r2SCAN+rVV10 predicts that the reaction Si-O + HCl → Si-Cl + H-O of one molecule with one Si-O bond in densified amorphous SiO2 (at one 1.65 Å bond picked for a low product, with the attacked Si bonded to 4 O, and the leaving O to 2 Si at an angle of 123° to the bond, in the product) (remark: the glass is a bond-switching model) has an atoms-in-molecules (AIM) charge on the Si undergoing attack of 3.20 e, a Bader charge of the leaving oxygen of -1.48 e, a net atomic charge of the molecule's Cl from Bader analysis of -0.76 e and a Bader charge of the transferred hydrogen of 0.68 e.

r2SCAN+rVV10 predicts that a pair of neighbouring O_Te substitutional defects in the same plane of a free-standing 2H-MoTe₂ monolayer (remark: a lower bound, as the guest's own compounds aren't counted; not checked against measurements) has a formation energy of the neutral defect under Mo-rich conditions, with μ_O referenced to O₂ gas of -4.21 eV and a formation energy of the neutral defect under Te-rich conditions, with μ_O referenced to O₂ gas of -3.55 eV.

HSE06 on r2SCAN+rVV10 geometries gives Si-doped, O-deficient polar orthorhombic Pca2_1 Hf₀.₅Zr₀.₅O₂ with Si on 6.25% of cation sites and uncompensated vacancies on 1.56% of O sites (stress-free, single Hf₁₅Zr₁₅Si₂O₆₃ special quasirandom structure, collective polarization reversal through the nonpolar tetragonal intermediate) (remark: the tetragonal structure is distorted) a theoretical band-gap energy (at the transition state) of 2.1 eV.

harmonic transition-state theory on r2SCAN+rVV10//rev-vdW-DF2 gives the reaction Rh(MeCp)(chd)* → Rh(MeCp)* + chd* on Rh(100) (chd: 1,3-cyclohexadiene) (remark: the same calculation in rev-vdW-DF2 missed its lab check on barriers; the path may rise further; only an estimate, as no saddle converged) a log10 of the reactive sticking coefficient at 300 °C of 0.0.

r2SCAN with HSE06 band edges predicts that the point defect Nb_Ge in zincblende GeSi (remark: a charge may not be stable; unreliable, as a larger cell changes the relaxation energy greatly) has a relaxation energy for electron capture in charge state 0 of 0.19 eV.

rev-vdW-DF2 gives CH3CNCH3 adsorbed on Ni/Si-terminated NiSi(010) (axes b < a < c) a d(C_ads–Si_surf), shortest of 1.91 angstrom, a d(N_ads–Si_surf), shortest of 1.86 angstrom, an intra-adsorbate C–C bond length of 1.50 angstrom and a max. C-N bond length (adsorbate) of 1.47 angstrom.

rev-vdW-DF2 gives the reaction Ir(MeCp)(cod)* → Ir(cyclo[C(CH2)CHCHCHCH])(cod)* + H* on Ir(111) precovered with 5.0 O per nm² (1.61 nm² cell, cod: 1,5-cyclooctadiene) a breaking C-H bond distance at the TS of 1.47 angstrom, an absolute value of the transition-state imaginary frequency, frozen slab of 834 cm^-1, a transition-state net Bader charge of the adsorbate of 0.42 e and a ZPVE correction to the forward barrier height of -0.12 eV.

DFT (r2SCAN) gives diplatinum silicide (Pt₂Si) (I4/mmm, no. 139) ([100] tensile deformation with full transverse and shear relaxation) a strain energy at 9.7% tensile strain of 66.1 meV atom⁻¹.